Within r2SCAN meta-GGA, the point defect Al_Zr in monoclinic ZrO2 (defect charge of -1) is found to have an off-center displacement of Al of 0.26 angstrom.
Within r2SCAN meta-GGA, the point defect Al_Si in Si-I (defect charge of -1) is found to have an off-center displacement of Al of 0.00 angstrom.
Within r2SCAN meta-GGA, the point defect Al_C in 4H-SiC (4H, C(h) site, charge state +1, 2 unpaired electrons) is found to have an off-center displacement of Al of 0.06 angstrom.
Within r2SCAN meta-GGA, the point defect Al_Ga in ZnInGaO4 (R3m) (ordered structure, neutral charge state) is found to have an off-center displacement of Al of 0.01 angstrom.
Within r2SCAN meta-GGA, Al on In's site in bixbyite In2O3 (Ia-3) (S6-symmetric In site, neutral) is found to have an off-center displacement of Al of 0.00 angstrom.